Simulation summary

compound; case; theory; remark; result
a single Fe adatom on monolayer WS2; -; transition-state theory on rev-vdW-DF2 with r2SCAN+rVV10's prefactor; the same calculation in r2SCAN+rVV10 missed its lab check on barriers; "rate per path of hopping in the easiest direction (25 °C) 0.0090 s⁻¹; rate per path of hopping in the easiest direction (100 °C) 8.8 s⁻¹; rate per path of hopping in the easiest direction (250 °C) 23000 s⁻¹; rate per path of hopping in the easiest direction (400 °C) 1.8e+06 s⁻¹"
amorphous Ga-Zn-O with Ga:Zn = 5:1; "O atom (bonded to 3 Ga; 3.77 Å from the defect) at an O vacancy holding one H (charge +1; as H on metal; the missing O was bonded to 3 Ga; nearest metals Ga at 1.9 Å, Ga at 2.0 Å, Ga at 2.3 Å, Ga at 3.4 Å and Ga at 3.4 Å)"; DFT-r2SCAN; "such values missed their lab check; a learned potential made the glass"; "quadrupole coupling C_Q of ¹⁷O 6.09 MHz; field-gradient asymmetry η 0.34"